When a C atom (in C6H15O6Si; bonded to 3 H and C; one of 3 alike) of the adsorbed product of the step O-Si(OEt)3* + O3 → O-Si(OEt)2(OCHMe-OOOH)* (earlier: Si(OEt)4 binds at O-H and loses OEt as EtOH) on SiO2(101) (α-cristobalite, single SiOH: 4.9 nm⁻²) (coverage 0.61 per nm²) is calculated with r2SCAN+rVV10 (remark: the product may have lower forms), the internuclear distance of the carbon-hydrogen bond is 1.09 Å, the C-C bond distance is 1.51 Å and the height h above the top non-H atom of the adsorbate-free slab is 2.2 Å.